Calculated properties

[WC] Mo2CrN (space group P63/mmc): calculated E_gap = 0.00 eV
[HSE] orthorhombic Ti₃Sn, -1.5% isotropic strain within the (001) plane: calculated E_gap = 0.00 eV
[GGA-PBEsol] GaMnIr₂ (space group P4/mmm, tetragonal): N(E) within ~0.2 eV of E_F = 0.443 states/eV per atom, average v_F = 3.039 10⁵ m/s, spin polarisation in the vicinity of the Fermi level = 93.40 %, modulus of rigidity (Hill average) = 87.69 GPa, E_VRH = 236.2 GPa, C11 = 409.8 GPa
[r²SCAN] PbMg₂Se₂Te (space group Immm, orthorhombic): hole conductivity effective mass (directional harmonic mean) = 0.153 m_0